Calculated properties

| compound | case | theory | remark | ¹⁷O C_Q [MHz] |
|---|---|---|---|---|
| amorphous indium-gallium oxide (1:1 In:Ga) | O atom (bonded to 2 In and 1 Ga at 1.79 to 2.17 Å), defect-free, quenched sample 7 | LAK on r2SCAN geometries | such values missed their lab check; a learned potential made the glass | 4.99 |